Simulation summary

Crystal; Symmetry; Case; Method; Remark; Result
B6C3SeS2; -; Sb_S in a sheet, substitution level 1/6; PBE+D3(BJ); doubtful: the moment doesn't fit the electron count, so bands are partly filled on this k-mesh; calculated energy separation between the highest filled and lowest empty states 0.000 eV
In4Se3S; P3m1; neutral In vacancy (site 2 of 4), 32-atom cell; LDA; doubtful: the moment doesn't fit the electron count, so bands are partly filled on this k-mesh; calculated energy separation between the highest filled and lowest empty states 0.000 eV
GeSc2Se2Te2; No. 44; As_Se (4-fold site), 10% As substitution; LDA; -; calculated energy separation between the highest filled and lowest empty states 0.000 eV
In2CaAs2; No. 194; -; RPBE; -; calculated energy separation between the highest filled and lowest empty states 0.025 eV
Fe2Se3O9; P63/m; neutral H interstitial, 28-atom cell; PBEsol; "not the ground state; doubtful: the moment doesn't fit the electron count, so bands are partly filled on this k-mesh"; calculated energy separation between the highest filled and lowest empty states 0.000 eV
Sn2TiS2Se4; No. 156; Nb_Sn (next to 6 S), 25% Nb substitution; HSE06; -; calculated energy separation between the highest filled and lowest empty states 0.000 eV
CuAu-ordered Ga2SbAs; P-4m2; neutral Cu interstitial, 32-atom cell; PBEsol; -; calculated energy separation between the highest filled and lowest empty states 0.000 eV
Ga4InSb5; No. 8; Zn_Ga (site 3 of 4), 25% Zn substitution; PBEsol; -; calculated energy separation between the highest filled and lowest empty states 0.000 eV
H4CoO2Cl2; No. 12; Te_Cl, 12.5% Te substitution; HSE06; -; "calculated energy separation between the highest filled and lowest empty states 1.310 eV; net spin magnetization integrated over the cell 11 μB; maximum atom-resolved spin moment 2.703 μB"
Sr2PdO3; Immm; neutral O vacancy (next to 1 Pd), under +3.6% of biaxial strain in the (001) plane, 30-atom cell; PBE; -; "calculated energy separation between the highest filled and lowest empty states 0.176 eV; calculated widest band gap in the vicinity of the Fermi level 0.205 eV"
CuNaSe; No. 129; -; WC; -; calculated energy separation between the highest filled and lowest empty states 0.028 eV
SnGeSi6; P-42m; neutral Si-on-Ge antisite, 32-atom cell; PBE; -; calculated energy separation between the highest filled and lowest empty states 0.172 eV
HgCd5Se5Te; No. 156; -; rSCAN; -; calculated energy separation between the highest filled and lowest empty states 0.091 eV
AlIn2P2As; No. 156; Ge_As, substitution level 1/4; r2SCANh; -; calculated energy separation between the highest filled and lowest empty states 0.000 eV
AlBP2; No. 160; Li_i (q = 0), 28-site supercell; AM05; -; calculated energy separation between the highest filled and lowest empty states 0.000 eV
sylvanite (AgAuTe4); -; V_Te (q = 0) (4-fold site), 24-site supercell; r²SCAN; -; calculated energy separation between the highest filled and lowest empty states 0.000 eV